Computed values

Formula & Space group & Theory & Theoretical direct gap Eg^dir [eV] \\
\hline
cubic TiSnO3 & Pm-3m & HSE06 & 2.07 \\